First-principles data

Within DD-r²SCAN, a Ta_Hf-La_Hf pair in m-HfO2 (in its lowest form at each charge) (remark: the supercell may bias an open shell's anisotropy; not checked against measurements) is found to have a change in formation energy per unit tensile biaxial strain in the (001) plane for charge state +1 with the Fermi level at the valence band maximum of -153 meV/% and a formation energy change per unit tensile strain under [100] uniaxial stress, q = +1, E_F at the valence band maximum of 10 meV/%. Within DD-r²SCAN, a Sn_Si-S_O pair in alpha-quartz SiO2 in P3221, trigonal (in its lowest form at each charge) (remark: the supercell may bias an open shell's anisotropy; not checked against measurements) is found to have a change in formation energy per unit tensile biaxial strain in the (001) plane for charge state -1 with the Fermi level at the valence band maximum of -205 meV/%, a strain sensitivity of the defect formation energy under [100] uniaxial tensile stress, signed minimum over orientations (q = -1, Fermi level at VBM) of -119 meV/% and a strain coefficient of the formation energy (tension positive) for uniaxial loading along [100] with free lateral relaxation, most positive over orientations, charge -1, Fermi level at E_V of -39 meV/%. A N_O-C_O pair in α-Al2O3 (in its lowest form at each charge) was studied in r2SCAN (remark: the spin is unsure; the supercell may bias an open shell's anisotropy; not checked against measurements), where its change in formation energy per unit tensile biaxial strain in the (001) plane for charge state +1 with the Fermi level at the valence band maximum equals -152 meV/%, its strain sensitivity of the defect formation energy under [100] uniaxial tensile stress, signed minimum over orientations (q = +1, Fermi level at VBM) equals -80 meV/% and its strain coefficient of the formation energy (tension positive) for uniaxial loading along [100] with free lateral relaxation, most positive over orientations, charge +1, Fermi level at E_V equals -22 meV/%.